With PBEsol on HSE06 geometries, we obtain for O_i–Hf_Al in α-aluminium oxide (charge 0, spin 1/2, about C1 symmetry, nucleus: O with 3 Al at 1.79 to 1.99 Å and 1 Hf at 2.00 Å, 3.77 Å from the atom with the most spin) (remark: this charge is never the stable one) an isotropic hyperfine parameter a for ¹⁷O of -8.71 MHz, an anisotropic ¹⁷O hyperfine coupling constant b (A∥ = a + 2b) of -8.20 MHz, a ¹⁷O quadrupole coupling constant of 2.25 MHz and a spin-up minus spin-down electron count in the atom's Voronoi cell of 0.045 electrons.
With B3LYP-D4/C-PCM, we obtain for the intermediate in the aqueous oxidation of the Si-Si bond of SiH3-SiH3 (a cluster model of silicon) by H2O2 (6 further explicit waters, etchant at 1 mol/L, multistep oxidation; at this point: adduct) a distance between the central Si and the leaving Si of 2.363 Å, a d(Si–O) of the new bond of 2.025 Å and a new bond–leaving group bond angle of 85 degrees.
With r²SCAN+rVV10, we obtain for a 6-atom Co cluster on bare monoclinic ZrO2(-111) (lowest flat-lying form) (remark: the flat form isn't level) a d_min(Co-Co) in the cluster of 2.25 Å, a shortest bond length to surface O of 1.89 Å, a Bader charge transfer from the cluster to the support (positive when the cluster loses electrons) of 0.56 e, a sum of the Hirshfeld spin moments of the cluster atoms of 12.2 μB and an adhesion energy relative to the free cluster frozen in its supported geometry (positive = bound) of 7.47 eV.
With r2SCAN, we obtain for P at the Σ5 (310)[001] symmetric tilt grain boundary in bcc W (interstitial, 3.15 solute atoms per nm²) (remark: the solute changed the boundary's structure) a minimum P-W distance of 2.42 Å, a Bader partial charge on the P solute of -1.42 e and a change in grain boundary normal expansion with respect to the clean boundary of 0.24 Å.